Crystal; Space group; Theory; Result
Pd6SiBi2; Immm, no. 71; r2SCAN meta-GGA; "colour CIELAB (L*) 81; colour CIELAB (a*) 1; colour CIELAB (b*) 5; colour CIELAB (C*) 5"
UMoO5; Pcca, no. 54; r2SCAN+U; "mean Bader charge (U) 2.93 e; mean Bader charge (Mo) 2.64 e; mean Bader charge (O) -1.11 e"
Sr2Ni2In; Cmmm, no. 65; r2SCAN meta-GGA; "quadrupole coupling size (Ni) 4.42 MHz; highest NQR line (Ni) 2.37 MHz; field gradient Vzz (In) -10.2 ×10²¹ V/m²; field gradient's asymmetry (In) 0.44; quadrupole coupling size (In) 191 MHz; highest NQR line (In) 31.3 MHz"
La2Au4InSi3; P-4m2, no. 115; r2SCAN meta-GGA; "reflectance (450 nm) 50 %; reflectance (550 nm) 56 %; reflectance (633 nm) 52 %; reflectance (650 nm) 52 %"